Crystal & System & Theory & Remark & Result \\
\hline
amorphous SiOₓ with x = 1.5 (modelled as Si44O66) & one Ar atom, at one cell's bottleneck, in a ring of 7 Si and 5 O atoms, centred 1.96 Å from the nearest atom of the undisturbed glass, closest contact Ar to O 2.54 Å, at the transition state & r2SCAN+rVV10 & the glass is a bond-switching model & maximum guest harmonic frequency in the frozen-host approximation 280 1/cm; rigid-host harmonic frequency ω of guest mode 2 (in descending order of frequency) 170 1/cm \\
zincblende AlAs & fluorine at an interstitial site (F_i), net charge -1 e & HSE06 (partly with r2SCAN force constants) + T-matrix & not checked against measurements; the defect's scattering is probably a little low; a charged defect's resonance can depend on the cell's size & lowest phonon scattering resonance frequency (sharp or broad) from phase-shift analysis 2.3 THz \\